InTeCl [P2$_{1}$/c, No. 14] | hybrid DFT (HSE06) | calculated band gap: 2.61 eV
Ca$_{2}$La$_{2}$N$_{3}$I [R$\bar{3}$m, No. 166], spin polarisation off | hybrid DFT (HSE06) | calculated band gap: 1.71 eV
Na$_{2}$LiBe$_{3}$As$_{3}$ [P$\bar{6}$m2, No. 187] | r²SCAN+rVV10 | calculated band gap: 0.98 eV
LiSnTeI [P4/nmm, No. 129] | hybrid DFT (HSE06) | calculated band gap: 0.59 eV